Simulation summary

K2InScS4 (P-3m1) by PBEsol -> hole effective mass (harmonic mean over directions) 0.565 m_e, polycrystalline shear modulus in the Voigt-Reuss-Hill approximation 29.20 GPa, Hill-averaged Young's modulus 73.42 GPa, second-order elastic constant C11 93.98 GPa, second-order elastic constant C12 35.02 GPa